Simulation summary

* BiCdI2 (space group P-3m1): r2SCAN+rVV10 formation energy -0.51 eV atom⁻¹
* TlHg3Cd3GeAs3Se12 (space group R3), temperature: 300: r2SCAN+rVV10 c-axis phonon thermal conductivity κph at T = 300 K (Boltzmann transport equation, r²SCAN meta-GGA) 0.22 W/mK